With r²SCAN+rVV10, we obtain for Na2Y2B2TeO10 (P21/c) a net spin moment of 0.00 μB/atom.